Calculations on Nb4P4Se3S in C2, monoclinic with PBEsol yield a formation energy referenced to the Immm phases of NbPSe and NbPS of 7.568 meV atom⁻¹.